Calculated properties

| crystal | symmetry | system | theory | result |
|---|---|---|---|---|
| monoclinic Pb5S4Se | C2/m | - | DFT (LDA) | min. optical phonon freq. at Γ (imag. as negative) 42.51 cm^-1 |
| tetragonal AuCu2Pd5 | I4/mmm | - | MACE-MPA-0 (machine-learned potential) | min. optical phonon freq. at Γ (imag. as negative) 55.38 cm^-1 |
| triclinic La4Na2OS11Ta2 | P1 | at 1.5 GPa | DFT-PBEsol | min. optical phonon freq. at Γ (imag. as negative) 42.65 cm^-1; orientationally averaged electronic relative permittivity εr,∞ 8.561; polarization-averaged long-wavelength refractive index 2.926 |
| tetragonal MnV2 | I4/mmm | - | DFT-PBEsol | min. optical phonon freq. at Γ (imag. as negative) 228.9 cm^-1 |
| monoclinic NbS2Te2Zr | Cm | - | r²SCAN+D3(BJ) | min. optical phonon freq. at Γ (imag. as negative) 83.22 cm^-1 |
| rhombohedral Cd5SSeTe3 | R3m | - | PET-MAD-S 1.6 (machine-learned potential) | min. optical phonon freq. at Γ (imag. as negative) 21.48 cm^-1 |
| hexagonal CuGdO2 | P63/mmc | -3% biaxial strain in the (0001) plane, other dimensions held | DFT-HSE06 | min. optical phonon freq. at Γ (imag. as negative) 22.50 cm^-1 |
| cubic HgMg3Te4 | P-43m | - | PET-OMat-S+D3(BJ) (machine-learned potential) | min. optical phonon freq. at Γ (imag. as negative) 21.77 cm^-1 |
| tetragonal Si5Sn | I-4m2 | - | DFT-PBEsol | min. optical phonon freq. at Γ (imag. as negative) 80.64 cm^-1 |
| cubic Ca2GeO6Ti | Fm-3m | - | DFT-PBEsol | min. optical phonon freq. at Γ (imag. as negative) -197.1 cm^-1; orientationally averaged electronic relative permittivity εr,∞ 5.114; polarization-averaged long-wavelength refractive index 2.261; linear birefringence (e-ray index minus o-ray index) 0.000 |
| tetragonal MgSr5 | P4/mmm | - | PET-OMat-S (machine-learned potential) | min. optical phonon freq. at Γ (imag. as negative) 39.46 cm^-1 |
| rhombohedral In2O6TiZn | R3 | -1.5% uniaxial strain along [0001] | DFT-r2SCAN | min. optical phonon freq. at Γ (imag. as negative) 107.6 cm^-1; orientationally averaged electronic relative permittivity εr,∞ 4.868; polarization-averaged long-wavelength refractive index 2.206; linear birefringence (e-ray index minus o-ray index) -0.124 |